Simulation summary

r2SCAN with HSE06 band edges gives S_O in ferroelectric orthorhombic ZrO2 (site 4a (3 Zr, 1 O neighbours, ⟨d⟩ = 2.23 Å), growth regime that favours it most, Δμ(S) = -1.89 eV, Δμ(O) = -4.68 eV) (remark: not checked against measurements) a defect formation energy at the valence band maximum (q = +3) of -2.18 eV, a defect formation energy at the valence band maximum (q = +2) of -1.55 eV, a defect formation energy at the valence band maximum (q = +1) of 0.64 eV, a defect formation energy at the valence band maximum (q = 0) of 2.18 eV and a formation energy for EF in the middle of the band gap of 2.18 eV.
r2SCAN with HSE06 band edges gives Ti_Hf in ZrHfO4 in P2_1 (ordered alloy, at the chemical-potential limit that minimizes the defect formation energy, μ_Ti = -7.8 eV and μ_Hf = -9.21 eV referenced to the elements) (remark: not checked against measurements) a defect formation energy at the valence band maximum (q = +2) of -1.15 eV, a defect formation energy at the valence band maximum (q = 0) of 0.49 eV, a defect formation energy at the valence band maximum (q = -1) of 4.48 eV, a defect formation energy at the valence band maximum (q = -2) of 9.37 eV and a formation energy for EF in the middle of the band gap of 0.49 eV.